We ran DFT-LDA on trigonal Ga4TeSe2S [P3m1, no. 156] (ordering with P3m1 symmetry, 12% of pairs unlike) (remark: doubtful: it includes the strain energy of another functional's geometry) and found that its relative energy taking the P3m1 atomic ordering with 0% unlike-species pairs as zero is 0.671 meV/atom.